First-principles data

- tetragonal SrPt2Si2 in P4/nmm, no. 129: DFT-r2SCAN interband ε2 (3 eV) 7.4, interband ε2 (5 eV) 6.0